TiRh2Cu (Pmmn) by r²SCAN => C_abs/V of a small sphere in water (400–700 nm) 7.9 μm²/μm³, C_abs/V of a small sphere in water (700–1350 nm) 4.0 μm²/μm³
ZrPdAu4 (C2/m) by r²SCAN => C_abs/V of a small sphere in water (400–700 nm) 13 μm²/μm³, C_abs/V of a small sphere in water (700–1350 nm) 4.5 μm²/μm³
ScPd2 (Pnma) by r²SCAN => C_abs/V of a small sphere in water (400–700 nm) 14 μm²/μm³, C_abs/V of a small sphere in water (700–1350 nm) 5.9 μm²/μm³
Mg2Rh4GaGe (P4/mmm) by r²SCAN => C_abs/V of a small sphere in water (400–700 nm) 17 μm²/μm³, C_abs/V of a small sphere in water (700–1350 nm) 5.8 μm²/μm³
Ca3Pt2Zn4 (C2/m) by r²SCAN => C_abs/V of a small sphere in water (400–700 nm) 25 μm²/μm³, C_abs/V of a small sphere in water (700–1350 nm) 6.1 μm²/μm³
Fe2PtCu (I4/mmm) by r²SCAN => C_abs/V of a small sphere in water (400–700 nm) 17 μm²/μm³, C_abs/V of a small sphere in water (700–1350 nm) 4.6 μm²/μm³
MgRhIrGe (F-43m) by r²SCAN => C_abs/V of a small sphere in water (400–700 nm) 15 μm²/μm³, C_abs/V of a small sphere in water (700–1350 nm) 5.8 μm²/μm³
Nb2WFe (P4/mmm) by r²SCAN => C_abs/V of a small sphere in water (400–700 nm) 10 μm²/μm³, C_abs/V of a small sphere in water (700–1350 nm) 4.4 μm²/μm³
Ho2ReB6 (Pbam) by r²SCAN => C_abs/V of a small sphere in water (400–700 nm) 10 μm²/μm³, C_abs/V of a small sphere in water (700–1350 nm) 5.8 μm²/μm³
Hf2Pt9Bi (P4/mmm) by r²SCAN => C_abs/V of a small sphere in water (400–700 nm) 7.7 μm²/μm³, C_abs/V of a small sphere in water (700–1350 nm) 2.5 μm²/μm³
Ba6Ag5Zn (Cmmm) by r²SCAN => C_abs/V of a small sphere in water (400–700 nm) 23 μm²/μm³, C_abs/V of a small sphere in water (700–1350 nm) 17 μm²/μm³
Ti2Mn3Al (P6_3/mmc) by r²SCAN => C_abs/V of a small sphere in water (400–700 nm) 13 μm²/μm³, C_abs/V of a small sphere in water (700–1350 nm) 3.9 μm²/μm³
YPS (Pnma) by r²SCAN => C_abs/V of a small sphere in water (400–700 nm) 4.7 μm²/μm³, C_abs/V of a small sphere in water (700–1350 nm) 1.7 μm²/μm³
BaPdAl (Pbcm) by r²SCAN => C_abs/V of a small sphere in water (400–700 nm) 23 μm²/μm³, C_abs/V of a small sphere in water (700–1350 nm) 4.8 μm²/μm³
cobalt monophosphide (Pnma) by r²SCAN => C_abs/V of a small sphere in water (400–700 nm) 13 μm²/μm³, C_abs/V of a small sphere in water (700–1350 nm) 4.9 μm²/μm³
CaNi6P4 (P-6m2) by r²SCAN => C_abs/V of a small sphere in water (400–700 nm) 18 μm²/μm³, C_abs/V of a small sphere in water (700–1350 nm) 7.2 μm²/μm³
Y2SnSi2 (P4/mbm) by r²SCAN => C_abs/V of a small sphere in water (400–700 nm) 14 μm²/μm³, C_abs/V of a small sphere in water (700–1350 nm) 4.9 μm²/μm³
Pd2Zn2In (P4/mbm) by r²SCAN => C_abs/V of a small sphere in water (400–700 nm) 20 μm²/μm³, C_abs/V of a small sphere in water (700–1350 nm) 5.1 μm²/μm³
YPd2P2 (I4/mmm) by r²SCAN => C_abs/V of a small sphere in water (400–700 nm) 16 μm²/μm³, C_abs/V of a small sphere in water (700–1350 nm) 7.7 μm²/μm³
SrMgSn6 (Amm2) by r²SCAN => C_abs/V of a small sphere in water (400–700 nm) 11 μm²/μm³, C_abs/V of a small sphere in water (700–1350 nm) 3.4 μm²/μm³
LaAg7Al5 (Imm2) by r²SCAN => C_abs/V of a small sphere in water (400–700 nm) 16 μm²/μm³, C_abs/V of a small sphere in water (700–1350 nm) 3.7 μm²/μm³
LaIn2S4 (Cmcm) by r²SCAN => C_abs/V of a small sphere in water (400–700 nm) 4.9 μm²/μm³, C_abs/V of a small sphere in water (700–1350 nm) 13 μm²/μm³
Ba3Pt3Sn (Cmcm) by r²SCAN => C_abs/V of a small sphere in water (400–700 nm) 21 μm²/μm³, C_abs/V of a small sphere in water (700–1350 nm) 7.7 μm²/μm³
Bi2MgO5 (Cmcm) by r²SCAN => C_abs/V of a small sphere in water (400–700 nm) 6.7 μm²/μm³, C_abs/V of a small sphere in water (700–1350 nm) 20 μm²/μm³